| compound | space group | theory | computed E_gap [eV] |
|---|---|---|---|
| Na2Bi2Te3Se | #44 | DFT (PBE) | 0.44 |